{"compound": "InGaZnO4 (amorphous)", "system": "nearest metal to an H on metal at interstitial H (charge -1)", "method": "r2SCAN ΔSCF", "remark": "not checked against measurements; a learned potential made the glass; without the cell's charged background, about 0.2 eV higher per unit of positive charge; some sites aren't minima in HSE06; some sites include a lasting rearrangement of the glass; most sites probably have a lower form", "mean Ga 2p core-level binding-energy shift over 18 Ga sites (relative to the Ga mean in the defect-free film) [eV]": -0.17, "Ga 2p BE shift vs. the defect-free film's Ga mean (lowest of 18 Ga sites) [eV]": -0.47, "maximum ΔEB(Ga 2p) over 18 Ga-occupied sites, referenced to the mean for Ga in the defect-free film [eV]": 0.47, "ΔBE(Ga 2p) vs. the defect-free film's Ga mean, avg. of the 8 sites bonded to 4 O + 1 H [eV]": -0.21}
{"compound": "diffusion of the W vacancy along the (112)[1-10] symmetric tilt grain boundary in C11b WSi2", "method": "DFT (r2SCAN)", "remark": "not checked against measurements", "migration energy barrier in the [1-10] direction [eV]": 3.93}
{"compound": "clean Cu(111)", "system": "one impact of a neutral 25 eV Ne atom, θ = 0° from the surface normal, impact parameters b1 = 0.71 Å and b2 = 1.90 Å (both top-layer Cu), T_slab = 0 K, depth = 0 at the topmost host atom, negative above", "method": "r2SCAN molecular dynamics", "remark": "the pseudopotentials make the closest collision's repulsion too low; one trajectory, not a mean", "net potential-energy increase ΔEp after 0.8 fs [eV]": -0.01, "net potential-energy increase ΔEp after 5 fs [eV]": 0.02, "net potential-energy increase ΔEp after 9.3 fs [eV]": 0.38, "net potential-energy increase ΔEp after 13.6 fs [eV]": 3.02, "net potential-energy increase ΔEp after 19.9 fs [eV]": 14.74, "net potential-energy increase ΔEp after 28.4 fs [eV]": 7.86}
{"compound": "gaseous TaOBr", "system": "name: bromooxotantalum", "method": "ωB97M-V//ωB97X-D3(BJ)", "remark": "not checked against measurements; a ground state's spin is unsure; lacks much of the ion's spin-orbit lowering", "adiabatic electron affinity (AEA) [eV]": 1.96}
{"compound": "clean Nb(110)", "system": "ordered monolayer of the amine C12H27N (R-NH2 → RNH2*, R = dodecyl), surface density 4.34 molecules per nm², 1 in each cell", "method": "rev-vdW-DF2", "remark": "not checked against measurements", "ΔE_rxn per molecule (vs uncoated surface + gas, negative if favourable) [eV]": -1.84, "SAM formation energy per area vs the unfunctionalized surface and gas-phase precursor (favorable when negative) [eV/nm²]": -8.0, "surface work function prior to functionalisation [eV]": 4.68}
{"compound": "adlayer of NH3 on the Al termination of NiAl(100)", "system": "slab cell with a surface area of 1.0 nm²", "method": "rev-vdW-DF2", "remark": "not checked against measurements", "mean adsorption energy (per adsorbate, negative for favorable adsorption) at a surface density of 7.0 nm⁻² [eV]": -0.89, "mean adsorption energy (per adsorbate, negative for favorable adsorption) at a surface density of 8.0 nm⁻² [eV]": -0.77}
{"compound": "baddeleyite-type HfO2", "system": "Se at the O position, charge -1, spin 1/2, on the O site with 3 Hf at a mean 2.08 Å, about C1 symmetry, nucleus: Hf with 7 O at 2.04 to 2.26 Å, 6.71 Å from the atom with the most spin", "method": "hybrid DFT (HSE06)", "remark": "hardly checked against measurements for such a metal; the orbital term is left out, and may be large; the isotropic part lacks core polarization", "isotropic hyperfine coupling constant of ¹⁷⁷Hf [MHz]": 7.03, "¹⁷⁷Hf anisotropic hyperfine parameter b (A∥ = a + 2b) [MHz]": 0.07}
{"compound": "cleavage of the Zr–O bond by aqueous F⁻ in the Zr(OH)3-OZr(OH)3 cluster model of ZrO2", "system": "pathway with the entering group first bound to the metal, at 1 M etchant with 2 more explicit waters", "method": "ωB97M-V/C-PCM//B3LYP-D4", "remark": "this method missed its lab check; includes the metal's uptake of water; the metal may hold too few waters; forms with a further bridge, which can be much lower, were left out", "ΔG of the reactant complex vs. separated reactants (25 °C) [kJ mol⁻¹]": -71.7, "Gibbs energy of activation Δ‡G for TS1 measured from the isolated reactants (formation of the Zr-F bond, 25 °C) [kJ mol⁻¹]": -62.3, "Gibbs energy change at 25 °C from the separated reactants to the first intermediate (bond uncleaved, metal bearing a new group other than water) [kJ mol⁻¹]": -134.7, "Gibbs free energy change from the isolated reactants to the second transition state (hydrogen transfer) at 25 °C [kJ mol⁻¹]": -88.4, "G(INT2) − G(separated reactants) at 25 °C (bond intact, new non-aqua ligand on the metal) [kJ mol⁻¹]": -138.5, "ΔG(TS3, Zr–O cleavage) vs. separated reactants at 25 °C [kJ mol⁻¹]": -60.9}
{"compound": "MoF5 on the (110) surface of molybdenum precovered with 10.7 silicon atoms per nm²", "system": "slab cell with a surface area of 1.12 nm²", "method": "optB88-vdW//rev-vdW-DF2", "remark": "the same calculation in rev-vdW-DF2 missed its lab check on clean surfaces; a ligand has nearly left the adsorbed molecule; an adsorbed state may be short-lived; it may split as it lands", "ΔE_ads relative to the clean surface (positive = weaker adsorption) [eV]": 1.53}
{"compound": "5-layer-thick MoSe2 film stacked AbA-BcB-AbA-CaC-AbA", "system": "anion positions in capital letters, lowest atomic plane first", "method": "rev-vdW-DF2", "remark": "not checked against measurements; sensitive to the choice of valence shells", "interlayer gap d between layers 1 and 2 from the bottom, measured between facing atomic planes [Å]": 3.152, "interlayer gap d between layers 2 and 3 from the bottom, measured between facing atomic planes [Å]": 3.153, "interlayer gap d between layers 3 and 4 from the bottom, measured between facing atomic planes [Å]": 3.154, "interlayer gap d between layers 4 and 5 from the bottom, measured between facing atomic planes [Å]": 3.155}
{"compound": "V_O defect in the interface region of HfO2 on GaN(0001)", "system": "0.8 Å into the amorphous HfO2 from interface 1, the Ga face, (0001), of GaN against HfO2, total charge +2, reaction: H in the O vacancy + H on a nearby anion → the vacancy + H2", "method": "r2SCAN + transition-state theory with a kT/h prefactor", "remark": "one path at one site in one model; may include a change elsewhere in the stack; the reactants have a lower arrangement; not checked against measurements", "log10(kf/s⁻¹) with zero-point energy correction at 125 °C": -1.0, "log10(kf/s⁻¹) with zero-point energy correction at 400 °C": 4.9}
{"compound": "rutile SnO2", "space_group": "P42/mnm, tetragonal", "system": "Ir at the Sn position, charge +1, spin 1, about D2h symmetry, nucleus: Sn with 6 O at 2.06 to 2.08 Å, 5.87 Å from the atom with the most spin, mean of 4 alike", "method": "PBEsol on HSE06 geometries", "Voronoi atomic spin population ρ [electrons]": 0.000}
{"compound": "AlN", "system": "Mn at the Al position, net spin moment: 3 μB for charge +1, 4 μB for charge 0", "method": "hybrid DFT (HSE06)", "offset ΔQ of the potential energy curve minima for charge states +1 and 0 [amu^½ Å]": 1.00, "peak atomic displacement for the +1/0 charge-state pair [Å]": 0.13}
{"compound": "gaseous AlEtCl", "system": "name: chloro(ethyl)aluminium", "method": "G0W0@ωB97X-D3(BJ)//ωB97X-D3(BJ)", "remark": "not checked against measurements", "BE of occupied level 7 (levels counted from the highest, degeneracies grouped) [eV]": 13.6, "BE of occupied level 8 (levels counted from the highest, degeneracies grouped) [eV]": 14.0, "BE of occupied level 9 (levels counted from the highest, degeneracies grouped) [eV]": 15.1, "BE of occupied level 10 (levels counted from the highest, degeneracies grouped) [eV]": 15.5, "BE of occupied level 11 (levels counted from the highest, degeneracies grouped) [eV]": 20.4, "BE of occupied level 12 (levels counted from the highest, degeneracies grouped) [eV]": 24.1}
{"compound": "C-type Sc2O3", "system": "Pd at the Sc position, site 8a, first shell 6 × O at 2.12 Å on average, in the dopant's best-case growth limit, with Pd at -0.08 eV and Sc at -8.01 eV versus their elemental reference phases", "method": "r2SCAN with HSE06 band edges", "remark": "the defect may not keep this charge in a larger cell; not checked against measurements", "formation energy (charge +3, Fermi level at VBM) [eV]": -0.76, "formation energy (charge +2, Fermi level at VBM) [eV]": -1.19}
{"compound": "near-interface O vacancy complexed with 2 H atoms at o-Hf0.5Zr0.5O2(100)/a-SiO2", "system": "5.7 Å into the a-SiO2 from interface 1", "method": "hybrid DFT (HSE06)", "remark": "one site in one model; includes a wider rearrangement of the stack; not checked against measurements", "passivation energy gain relative to 2 free H atoms (positive = bound), for charge +2 both with and without the added atoms [eV]": 6.50, "passivation energy gain relative to 2 free H atoms (positive = bound), for charge +1 both with and without the added atoms [eV]": 4.11, "binding energy (positive if bound) relative to 2 free H atoms (Fermi level at mid-gap of orthorhombic Hf0.5Zr0.5O2) [eV]": 6.50}
{"compound": "Ru(0001), with a quarter layer of O in hcp hollows (2×2)", "system": "Si atom (bonded to 4 Br, and to O of the surface) of intact adsorbed SiBr4, coverage 0.99 per nm²", "method": "RPBE ΔSCF on r2SCAN+rVV10 geometries", "remark": "its lab check passed, but had no case like this; at best metastable, as a reacted form is lower", "Si 2p3/2 binding energy (referenced to the Fermi level, calibrated to one measured line) [eV]": 101.98}
{"compound": "c-In2O3", "system": "pair made of an O vacancy and Sn at the In position, In site, CN = 6 (O), d_avg = 2.19 Å, M = 1 μB (q = +2), 0 μB (q = +1)", "method": "HISS + one-dimensional multiphonon theory with HSE06 coupling", "remark": "one charge is never the lowest (negative U); the pair isn't bound at some charges; from an extrapolated curve; near or past the s-wave limit, so it only shows fast capture; such values missed their lab check badly, and real capture can be far faster", "electron capture cross-section σn at 300 K via direct multiphonon emission, defect charge q = +2 before capture [cm²]": 8.3e-12}
{"compound": "sinoite (Si2N2O)", "system": "Mn at the Si position, charge -1, spin 2, about C1 symmetry, nucleus: Si with 1 O at 1.64 Å and 3 N at 1.68 to 1.74 Å, 3.16 Å from the atom with the most spin", "method": "PBEsol on HSE06 geometries", "remark": "the isotropic part lacks core polarization", "²⁹Si Fermi contact term [MHz]": -5.58, "²⁹Si dipolar hyperfine coupling T (A∥ = a_iso + 2T) [MHz]": -0.58}
{"compound": "the gas-phase dissociation Fe(CO)4(PMe3) → Fe(CO)4 + PMe3", "method": "r2SCAN-D4//ωB97X-D3(BJ)", "remark": "not checked against measurements; the double hybrid and the other functionals disagree; a ground state's spin is unsure", "D_0 [eV]": 2.36}
{"compound": "Al2O3 on the cation-terminated In0.5Ga0.5As(001) surface", "system": "Ga atom (bonded to 2 O at 1.83 to 1.92 Å and 2 As at 2.46 to 2.53 Å; bonded to the added O; 0.6 Å into the In0.5Ga0.5As from the interface) at a Ga dangling bond (backed by two As and one O) with added OH (charge 0; 0.2 Å into the amorphous Al2O3 from the interface) in a stack", "method": "hybrid DFT (HSE06)", "remark": "one small model of the interface; the alloy is an ordered stand-in", "Ga IAO charge (ground state) [e]": 0.71}
{"compound": "cubic Si", "space_group": "Fd-3m, cubic", "system": "substitutional Cd on the Si site at the interstitial-type Frank partial dislocation, Burgers vector 1/3⟨111⟩, line along ⟨110⟩, fault plane (111), core structure: 5/7 ring, with every atom fourfold, one defect per 15.4 Å of line", "method": "HSE06 on r2SCAN geometries", "remark": "the same calculation in r2SCAN missed its lab check", "segregation energy to the dislocation with EF at VBM + 0.19 eV, sign chosen so that positive means attraction [eV]": 2.60, "segregation energy to the dislocation with EF at VBM + 0.8 eV, sign chosen so that positive means attraction [eV]": 2.28}
{"compound": "chlorinated (0001) surface of α-Al2O3 bearing 5.1 terminal chlorine atoms and 5.1 bridging OH groups per square nanometer", "system": "etch step *AlCl + HF(g) → *AlCl-F + H (on 1 O) (HF splitting its H-F bond), A_cell = 1.37 nm²", "method": "r2SCAN+rVV10", "remark": "the saddle may be that of another motion", "Δμ⊥ per cell (initial surface → TS, outward positive) [e Å]": 0.11}
{"compound": "the reaction C2H6* → C2H5* + H* on Ir(100)", "method": "r2SCAN+rVV10//rev-vdW-DF2", "remark": "the same calculation in rev-vdW-DF2 missed its lab check", "Ea from the adsorbed reactant [eV]": 0.23, "transition-state energy relative to the gas-phase reactant [eV]": -0.17}